Computed values

- HfP5Y4 (I4/mmm): r²SCAN resistivity times mean free path along worst axis 37.8 ×10⁻¹⁶ Ω m²
- AgBaGa2Ir (P4/mmm): r²SCAN resistivity times mean free path along worst axis 51.6 ×10⁻¹⁶ Ω m²
- Co3RhTe8 (C2/m): r2SCAN+rVV10 resistivity times mean free path along worst axis 30.5 ×10⁻¹⁶ Ω m²
- Y3PdGe3 (C2/m): r²SCAN resistivity times mean free path along worst axis 36.6 ×10⁻¹⁶ Ω m²
- Ga8Pt3Y3 (C2/m): r²SCAN resistivity times mean free path along worst axis 45.5 ×10⁻¹⁶ Ω m²
- CaMgPt2 (Pmmm): r²SCAN resistivity times mean free path along worst axis 19.3 ×10⁻¹⁶ Ω m²
- Mg3Au2Ga3 (Cmcm): r²SCAN resistivity times mean free path along worst axis 22.3 ×10⁻¹⁶ Ω m²
- Au8Ta (I4/mmm): r²SCAN resistivity times mean free path along worst axis 17.1 ×10⁻¹⁶ Ω m²